Simulation summary

Calculations on a Na dopant on a Ba site (NaBa) in tetragonal WBaO4 (1 in 8) with r²SCAN+rVV10 yield a net magnetic moment of the simulation cell (spin only) of 1 μB and a largest on-site spin moment of 0.071 μB.
With PBEsol+D3, we obtain for a Bi dopant on a Pb site (BiPb) in rhombohedral PbCs4Br6 (1 in 4) a net magnetic moment of the simulation cell (spin only) of 1 μB and a largest on-site spin moment of 0.585 μB.
With r2SCAN, we obtain for a Re dopant on a Hg site (ReHg) in cinnabar-type HgSe (1 in 12) (remark: doubtful: the moment doesn't fit the electron count, so bands are partly filled on this k-mesh) a net magnetic moment of the simulation cell (spin only) of 1.109 μB and a largest on-site spin moment of 0.879 μB.
Calculations on a Bi dopant on a Ge site (BiGe) in CdLi2GeO4 [Pmn21] (1 in 4) with r2SCAN yield a net magnetic moment of the simulation cell (spin only) of 1 μB and a largest on-site spin moment of 0.199 μB.
Calculations on a Ru dopant on a Mo site (RuMo) in MoO3-II (1 in 8) with r2SCAN yield a net magnetic moment of the simulation cell (spin only) of 2 μB and a largest on-site spin moment of 0.798 μB.
With r2SCAN, we obtain for a S dopant on an O site (SO) in UOTe [P4/nmm] (1 in 8) a net magnetic moment of the simulation cell (spin only) of 16.06 μB and a largest on-site spin moment of 2.076 μB.
Calculations on a Ga dopant on a Sn site (GaSn) in Sn2RbCl5 [I4/mcm] (12.5% Ga) with r2SCAN yield a net magnetic moment of the simulation cell (spin only) of 1.001 μB and a largest on-site spin moment of 0.401 μB.
Calculations on a Li dopant on a Cd site (LiCd) in CdFrCl3 [Pm-3m] (1 in 8) with r²SCAN+rVV10 (remark: doubtful: the moment doesn't fit the electron count, so bands are partly filled on this k-mesh) yield a net magnetic moment of the simulation cell (spin only) of 0.869 μB and a largest on-site spin moment of 0.043 μB.
Calculations on a neutral Mn vacancy (VMn) in AlCr3Mn2Se8 [R-3m] (28-atom cell) with rSCAN yield a net magnetic moment of the simulation cell (spin only) of 31 μB and a largest on-site spin moment of 4.267 μB.
With LDA, we obtain for a Pb dopant on an In site (PbIn) in InTl2YBr6 [R3] (1 in 4) a net magnetic moment of the simulation cell (spin only) of 1 μB and a largest on-site spin moment of 0.587 μB.
Calculations on a neutral Li-on-Fe antisite (LiFe) in FeLiO3 [R-3] (40-atom cell) with PBEsol (remark: doubtful: the moment doesn't fit the electron count, so bands are partly filled on this k-mesh) yield a net magnetic moment of the simulation cell (spin only) of 2.476 μB and a largest on-site spin moment of 2.006 μB.
With PBEsol, we obtain for a neutral In vacancy (VIn) (4-fold site) in In4CdMgO8 [C2/m] (28-atom cell) a net magnetic moment of the simulation cell (spin only) of 3 μB and a largest on-site spin moment of 0.638 μB.
With r²SCAN+rVV10, we obtain for a Sn dopant on a vanadium site (Sn_V) in VLiSe2 [R3m] (1 in 7) a net magnetic moment of the simulation cell (spin only) of 11 μB and a largest on-site spin moment of 2.000 μB.
With PBEsol, we obtain for a C dopant on a N site (CN) (site 3 of 3) in Al3In2N5 [I-4m2] (1 in 25) a net magnetic moment of the simulation cell (spin only) of 1 μB and a largest on-site spin moment of 0.337 μB.
Calculations on a neutral Al-on-P antisite (AlP) in Al3Ga3N4P2 [P-4m2] (48-atom cell) with HSE06 (remark: doubtful) yield a net magnetic moment of the simulation cell (spin only) of 0.000 μB.
With r2SCAN, we obtain for a Sb dopant on a Se site (SbSe) (site 3 of 3) in Pb8S5Se3 [Cm] (16.7% Sb) (remark: doubtful) a net magnetic moment of the simulation cell (spin only) of 0.172 μB and a largest on-site spin moment of 0.049 μB.
With PBEsol, we obtain for Ga substituting for Ge in MnGeO3 [C2/c] (1 in 8) (remark: not the ground state) a net magnetic moment of the simulation cell (spin only) of 39 μB and a largest on-site spin moment of 4.174 μB.
With PBEsol, we obtain for a neutral Si vacancy (site 1 of 5) in SnSi5C6 [Cm] (36-atom cell) (remark: doubtful: the moment doesn't fit the electron count, so bands are partly filled on this k-mesh) a net magnetic moment of the simulation cell (spin only) of 1.11 μB and a largest on-site spin moment of 0.278 μB.
With r2SCAN, we obtain for a neutral Cu vacancy (VCu) in ZrMnCu2S4 [Fmm2] (32-atom cell) (remark: doubtful: the moment doesn't fit the electron count, so bands are partly filled on this k-mesh) a net magnetic moment of the simulation cell (spin only) of 0.724 μB and a largest on-site spin moment of 4.240 μB.
With r²SCAN+rVV10, we obtain for a Cs dopant on a K site (CsK) in MnK2F6 [Fm-3m] (1 in 8) a net magnetic moment of the simulation cell (spin only) of 12 μB and a largest on-site spin moment of 2.564 μB.
With r²SCAN+D3(BJ)-ATM, we obtain for a Bi dopant on a Si site (BiSi) in AlSiCN [P3m1] (1 in 18) a net magnetic moment of the simulation cell (spin only) of 1 μB and a largest on-site spin moment of 0.194 μB.
With r²SCAN+D3(BJ), we obtain for a neutral S vacancy (VS) (next to 2 Cu) in HfCu2Ba2S5 [C2/m] (30-atom cell) (remark: doubtful: the moment doesn't fit the electron count, so bands are partly filled on this k-mesh) a net magnetic moment of the simulation cell (spin only) of 1.111 μB and a largest on-site spin moment of 0.044 μB.
Calculations on a Sn dopant on a Nb site (SnNb) (6-fold site) in hexagonal perovskite Nb4Ba5O15 (1 in 4) with PBEsol (remark: doubtful: the moment doesn't fit the electron count, so bands are partly filled on this k-mesh) yield a net magnetic moment of the simulation cell (spin only) of 0.504 μB and a largest on-site spin moment of 0.086 μB.
With r2SCAN, we obtain for N substituting for O (next to 6 Sr) in Sr3CaO4 [Pm-3m] (1 in 16) a net magnetic moment of the simulation cell (spin only) of 1 μB.